DFT (r2SCAN) run on NiP in Pbca finished: rms displacement along one axis at 298 K (Ni) = 0.071 Å, rms displacement along one axis at 298 K (P) = 0.070 Å